DFT results

formula; symmetry; functional; theoretical minimum direct energy gap [eV]
CdInAlSe3Te; P1, No. 1; DFT-HSE06; 2.132